{"formula": "cubic BN", "sg": "F4̄3m, no. 216", "case": "manganese atom occupying a boron lattice site (MnB), charge 0, spin 2, about D2d symmetry, nucleus: N with 3 B at 1.50 to 1.54 Å and 1 Mn at 1.81 Å, 1.81 Å from the atom with the most spin, mean of 4 alike", "xc": "DD-PBE0 on HSE06 geometries", "remark": "the ground state is unsure", "¹⁴N Fermi contact hyperfine constant [MHz]": -0.52, "¹⁴N anisotropic hyperfine constant b (A∥ = a + 2b) [MHz]": 0.79, "¹⁴N nuclear quadrupole coupling constant [MHz]": -1.67, "atomic spin population (Voronoi partitioning) [electrons]": 0.057}
{"formula": "gaseous CoCp(PF3)", "case": "name: (cyclopentadienyl)(trifluorophosphine)cobalt", "xc": "G0W0@ωB97X-D3(BJ)//ωB97X-D3(BJ)", "remark": "not checked against measurements", "binding energy of the occupied level numbered 1 from the HOMO, degenerate sets counted once [eV]": 7.8, "binding energy of the occupied level numbered 2 from the HOMO, degenerate sets counted once [eV]": 7.8, "binding energy of the occupied level numbered 3 from the HOMO, degenerate sets counted once [eV]": 8.0, "binding energy of the occupied level numbered 4 from the HOMO, degenerate sets counted once [eV]": 8.1, "binding energy of the occupied level numbered 5 from the HOMO, degenerate sets counted once [eV]": 8.7, "binding energy of the occupied level numbered 6 from the HOMO, degenerate sets counted once [eV]": 8.7}
{"formula": "single P adatom on monolayer MoSe₂", "xc": "transition-state theory on r2SCAN+rVV10", "remark": "this method missed its lab check on barriers", "per-path rate constant for hopping in the lowest-barrier direction at 25 °C [s⁻¹]": 6500, "per-path rate constant for hopping in the lowest-barrier direction at 100 °C [s⁻¹]": 300000, "per-path rate constant for hopping in the lowest-barrier direction at 250 °C [s⁻¹]": 2.3e+07, "per-path rate constant for hopping in the lowest-barrier direction at 400 °C [s⁻¹]": 2.6e+08}
{"formula": "SiO2 on Si(001)", "case": "O atom (bonded to 2 Si at 1.62 to 1.64 Å with an angle of 167°; 3.8 Å from the defect's centre; 1.1 Å into the amorphous SiO2 from the interface) at a Si dangling bond (backed by three Si, a model of the Pb1 centre) with added Br (charge 0; at the interface) in a stack", "xc": "r2SCAN ΔSCF on HSE06 geometries", "remark": "atoms' shifts narrowly missed their lab check; one small model of the interface", "O 1s binding energy shift relative to the average inside the defect-free amorphous SiO₂ [eV]": -0.70}